Formula & Symmetry & System & Theory & Remark & Result \\
\hline
diffusion of the pair of substitutional P and a vacancy on Si sites along the (112)[1-10] symmetric tilt grain boundary in C11b MoSi2 & - & - & PBEsol & not checked against measurements & migration barrier (along [1-10]) 1.90 eV; migration barrier (along [11-1]) 2.59 eV; migration barrier in the easiest direction minus the bulk's 1.07 eV; migration barrier in the easiest direction minus the bulk's, plus the segregation energy -1.01 eV \\
(31-40) 180° domain wall in wurtzite AgI & - & IDB* model, kink interval 3½ cells, step mechanism: kink motion & LDA on r²SCAN+rVV10 geometries & not checked against measurements; a lower form on the path isn't counted & wall energy 5.3 mJ/m² \\
extra Ni atom in organosilicate low-k glass (SiCOH) with one methyl group bonded to each Si & - & charge q = +1, average of all cells & HSE06 on r²SCAN geometries & not checked against measurements; the glass is a bond-switching model & barrier to migrate 10 Å from its lowest site 1.00 eV \\
ordered GeSe$_{0.75}$S$_{0.25}$ & P-1 & Ru$_{Ge}$ defect, ordered alloy, host site 2i (neighbors: 1 × S, 2 × Se, ⟨d⟩ = 2.53 Å) & r²SCAN+rVV10 & - & Bader charge of the Ru atom (defect charge 0) 0.32 e; Bader charge of the Ru atom (defect charge -1) 0.21 e \\
monoclinic ZrO2 & P21/c & Ge on Zr's site next to Ta on Zr's site, charge 0, spin 1/2, about C1 symmetry, nucleus: Ta with 7 O at 1.96 to 2.25 Å, part of the defect, 3.89 Å from the atom with the most spin & r²SCAN on HSE06 geometries & this charge is never the stable one & net spin on the atom (in its Voronoi cell) 0.009 electrons \\
F_i in low-density a-InGaZnO$_4$ (ρ = 5.53 g/cm³) & - & at a site where it sits at charge -1 as a fluoride ion, F bonded to Ga at 2.03 Å, Zn at 2.27 Å and In at 2.58 Å, E$_F$ at the CBM, referenced to ½F$_2$ & HISS & a learned potential made the glass; not checked against measurements; one site in one model; includes a lasting rearrangement of the glass & formation energy (charge -1) -3.48 eV \\
clean Co(0001) & - & surface Co atom (bonded to 9 Co, and to Br of the adsorbate; level with the adsorbate-free surface's top heavy atom; one of 6 alike) beside intact adsorbed HfBr4, adsorbate coverage of 1.19 per nm² & RPBE ΔSCF on r²SCAN+rVV10 geometries & its lab check passed, but had no case like this; its calibration, in a metal, may not carry over; about the mean of a spin-split line & core-level Co 2p3/2 binding energy (from the Fermi level, calibrated to one measured line) 778.09 eV \\
acetic acid adsorbed on fluorinated rutile GeO2(110), with 5.6 terminal F and 5.6 bridging F per nm² & - & undissociated, 0.93 molecules/nm² & ωB97M-V//r²SCAN+rVV10 & not checked against measurements; depends on the slab's thickness; at best metastable, as a reacted form is lower in r2SCAN+rVV10 & adsorption energy (negative if bound) -0.48 eV \\
pristine GaN (10-10) facet & - & O atom (bonded to N, and to Ga of the surface) of intact adsorbed N2O, adsorbate coverage of 1.01 per nm² & PBEsol ΔSCF on r²SCAN+rVV10 geometries & not checked against measurements & core-level O 1s binding-energy shift (relative to O bonded to N in gaseous N2O) -5.25 eV \\
amorphous In-Zn-O with In:Zn = 1:3 & - & O atom (bonded to 1 In and 3 Zn; 3.86 Å from the defect) at an O vacancy holding one H (charge +1; as H on metal; the missing O was bonded to 3 In and 1 Zn; nearest metals In at 2.0 Å, In at 2.3 Å, Zn at 2.6 Å, In at 2.7 Å and In at 3.6 Å) & LAK on r²SCAN geometries & such values missed their lab check; a learned potential made the glass & quadrupole coupling C_Q of ¹⁷O 2.24 MHz \\
Si(100)-(2×1), with one NH2 and one H on each dimer, and every NH2 on the same side of the row & - & band of the Si-N stretch of NH2 bonded to Hf and Si (one mode per cell) at the reacting site after the step N-H* + Hf(NEtMe)4 → N-Hf(NEtMe)3* + HNEtMe, 1.2 nm² cell & PBEsol & the product may have lower forms & mean length of the stretching bonds 1.806 Å \\
amorphous Ga-Zn-O with Ga:Zn = 1:5 & - & O atom (bonded to 1 Ga and 2 Zn; to 1 Ga and 3 Zn without the defect; 2.70 Å from the defect) at an O vacancy holding two H (charge 0; as two H on metals; the missing O was bonded to 2 Ga and 1 Zn; nearest metals Ga at 1.8 Å, Zn at 2.0 Å, Ga at 2.8 Å, Zn at 3.2 Å and Zn at 3.3 Å) & HSE06 on r²SCAN geometries & such values missed their lab check; a learned potential made the glass; includes a lasting rearrangement of the glass & quadrupole coupling C_Q of ¹⁷O 4.46 MHz \\
palladium monosilicide & Pnma & free-standing [001] nanowire (d = 0.43 nm), modeled as a periodic Pd$_3$Si$_3$ cell of 6 atoms & r2SCAN & this method missed its lab check on elements' work functions; partly reconstructed from the ideal cut; counted from a Fermi level inside its gap & work function 4.36 eV \\
Ir in place of one W atom 4.6 Å below the W(100) surface & - & - & RPBE on rescaled rev-vdW-DF2 geometries & the same calculation in rev-vdW-DF2 missed its lab check on pure metals & substitution energy (Ir taken from solid Ir, W returned to solid W) 0.50 eV \\
YAl$_3$N$_4$ & Cm & Ce$_{Al}$ defect, atomically ordered alloy, substitution at the 2a Wyckoff site, 4 neighbouring N atoms, average site–N distance 1.96 Å & G₀W₀@r²SCAN + r²SCAN relaxation energies & less sure for a partly filled d or f shell; the host's gap may be too narrow; a doubtful quasiparticle; not converged with the cell's size; not checked against measurements & transition level above valence band (+1/0) 1.78 eV \\
F-terminated amorphous SiO$_2$ (4.1 F nm⁻²) & - & Al atom (bonded to 2 C and Cl, and to F of the surface) of intact adsorbed AlMe2Cl, adsorbate coverage of 0.69 per nm² & HSE06 ΔSCF on r²SCAN+rVV10 geometries & not checked against measurements; one small patch, and a learned potential made the glass; the surface is metastable, as it has a lower form; at best metastable, as a reacted form is lower & core-level Al 2p3/2 binding-energy shift (relative to Al bonded to 2 C and Cl in gaseous AlMe2Cl) -0.87 eV \\
hydroxylated monoclinic HfO2(-111), with 2.3 terminal OH and 2.3 bridging OH per nm² & - & reaction O-H* + O-Si(SiCl3)Cl2* → (O)2Si(SiCl3)Cl* + HCl (later ligand exchange; following O-H* + Si2Cl6 → O-Si(SiCl3)Cl2* + HCl; the grafted Si is bonded to one OH of the surface; SiCl3 = trichlorosilyl), 1.31 nm² cell & HSE06-D3(BJ)//r²SCAN+rVV10 & a surface group had already gained or lost an atom, unlike in the equation; the saddle covers only part of the step; the starting fragment isn't quite the equation's & theoretical gap of the thin slab with its surface states (at the transition state) 5.27 eV \\
vitreous TiSi$_2$O$_6$ & - & reaction Ti-O + NH3 → Ti-NH2 + H-O of one molecule with one Ti-O bond, at one 2.18 Å Ti–O bond chosen for a low-energy product, with the attacked Ti bonded to 6 O and the leaving O bonded to 3 Ti at 92° and 98° to the bond, in the product & r²SCAN+rVV10 & a learned potential made the glass; other bonds change too & Bader charge of the attacked Ti 2.30 e; Bader charge of the leaving O -1.25 e; Bader charge of the molecule's N -1.36 e; Bader charge of the transferred H 0.66 e \\
O monovacancy close to the am-Al$_2$O$_3$/beta-Ga$_2$O$_3$(-201) heterointerface & - & 3.1 Å into the amorphous Al2O3 from interface 1, at a site bonded to 3 Al, Fermi level at the VBM of β-Ga2O3, against O2 molecules & r2SCAN & one site in one model; a lower structure may be missing; not checked against measurements & formation energy (charge +2) -0.69 eV \\
C on O's site with added H near the interface of amorphous SiO$_2$ on amorphous InGaZnO$_4$ (model 2) & - & 3.4 Å from interface 2 on the amorphous InGaZnO$_4$ side & TASK & one site in one model; a metastable level in HSE06; includes a wider rearrangement of the stack; the same calculation in HSE06 missed its lab check & transition level above valence band of amorphous InGaZnO4 (+2/+1) 1.22 eV; transition level above valence band of amorphous InGaZnO4 (+1/0) 1.47 eV \\
amorphous InGaZnO_x (In/Ga/Zn molar ratio 10/1/1) & - & In atom (neighbours O at 2.10, 2.18, 2.21, 2.25 and 2.43 Å; H at 1.83 Å; nearest metal Zn at 3.14 Å; 1.83 Å from the defect) at an O vacancy holding two H (charge 0; as two H on metals; the missing O was bonded to 2 Ga and 1 Zn; nearest metals Ga at 1.6 Å, Ga at 2.1 Å, Zn at 2.1 Å, Ga at 3.2 Å and In at 3.5 Å) & r²SCAN ΔSCF & not checked against measurements; a learned potential made the glass; includes a lasting rearrangement of the glass & core-level In 3d binding-energy shift (relative to its element's mean in the defect-free film) -0.24 eV \\
cubic diamond (carbon) & - & (Ge$_{C}$ + C$_{i}$) complex, charge +1, spin 1/2, about C1 symmetry, nucleus: C with 3 C at 1.30 to 1.44 Å, part of the defect and with the most spin & PBEsol on HSE06 geometries & - & isotropic ¹³C hyperfine coupling a 53.4 MHz; axial ¹³C hyperfine coupling b (A∥ = a + 2b) 40.6 MHz; net spin on the atom (in its Voronoi cell) 0.342 electrons \\
H-terminated Ge(110) (one H per top Ge) with 1.5 O per nm² adsorbed & - & A = 1.36 nm² per surface cell & r²SCAN+rVV10 & - & mean Bader charge (added O bonded to 1 Ge and 1 H) -1.22 e; mean O-Ge bond length (added O bonded to 1 Ge and 1 H) 1.807 Å; mean O-H bond length (added O bonded to 1 Ge and 1 H) 0.971 Å \\
α-Al2O3 & R-3c & Si on Al's site next to Zr on Al's site, charge -1, spin 1/2, about C1 symmetry, nucleus: Al with 6 O at 1.73 to 2.03 Å, 2.89 Å from the atom with the most spin & PBEsol on HSE06 geometries & this charge is never the stable one; the isotropic part lacks core polarization & isotropic ²⁷Al hyperfine coupling a 46.2 MHz; axial ²⁷Al hyperfine coupling b (A∥ = a + 2b) 0.71 MHz \\